DFT results

| Crystal | Space group | Case | Functional | Lowest Γ-point phonon frequency excluding acoustic modes (imaginary reported as negative) [cm^-1] |
|---|---|---|---|---|
| hexagonal diamond Si | P63/mmc | -2.25% biaxial strain in the (0001) plane | SCC-DFTB (tight binding) | 123.8 |